Compound; Space group; System; Method; Remark; Result
GeSi4; R-3m; -0.5% isotropic strain within the (0001) plane; Tersoff (force field); -; "E_strain 0.681 meV atom⁻¹; half-trace of the in-plane stress tensor (compression negative) -1.065 GPa"
MgZn6O7; C2/m; uniaxially strained by +2.4% along [010]; rigid-ion Morse (force field); -; "E_strain 4.406 meV atom⁻¹; uniaxial normal stress (compression negative) 6.335 GPa"
FeCoGa2; P4/mmm; -1.2% uniaxial strain along [110]; MACE-MPA-0 (machine-learned potential); -; "E_strain 0.876 meV atom⁻¹; uniaxial normal stress (compression negative) -1.871 GPa"
Mo2S3Se; P3m1; uniaxially strained by -1.5% along [1-100]; MACE-MPA-0+D3(BJ) (machine-learned potential); -; "E_strain 3.307 meV atom⁻¹; uniaxial normal stress (compression negative) -3.885 GPa"
ScTaO4; Cmmm; (001)-plane biaxial strain: -3.6%, cell clamped out of plane; MACE-MPA-0 (machine-learned potential); -; "E_strain 45.18 meV atom⁻¹; half-trace of the in-plane stress tensor (compression negative) -18.00 GPa"
wurtzite AlN; -; uniaxially strained by +2.4% along [11-20]; PET-OMAD-S (machine-learned potential); -; "E_strain 5.533 meV atom⁻¹; uniaxial normal stress (compression negative) 6.890 GPa"
WMo3; P2/m; uniaxially strained by +1.2% along [001]; SevenNet-l3i5 (machine-learned potential); -; "E_strain 1.104 meV atom⁻¹; uniaxial normal stress (compression negative) 1.873 GPa"
TiNbGeSi3; C2; -0.5% uniaxial strain along [100]; DFT (PBE); doubtful: it includes the strain energy of another functional's geometry; E_strain 1.925 meV atom⁻¹
W4S5Se3; Pm; -0.5% isotropic strain within the (001) plane; GFN1-xTB (tight binding); -; "E_strain 0.613 meV atom⁻¹; half-trace of the in-plane stress tensor (compression negative) -1.133 GPa"
Sn3Ge4SeTe6; Cm; -3% biaxial strain in the (001) plane, other dimensions held; DFT (PBEsol); -; "E_strain 16.37 meV atom⁻¹; half-trace of the in-plane stress tensor (compression negative) -3.313 GPa"
MgZnO2; P-6m2; -1% isotropic strain within the (10-10) plane; DFT (PBEsol); -; "E_strain 1.273 meV atom⁻¹; half-trace of the in-plane stress tensor (compression negative) -1.690 GPa"
MgCu2-type ZrW2; -; +0.75% isotropic strain within the (001) plane; EAM (force field); -; "E_strain 2.325 meV atom⁻¹; half-trace of the in-plane stress tensor (compression negative) 2.654 GPa"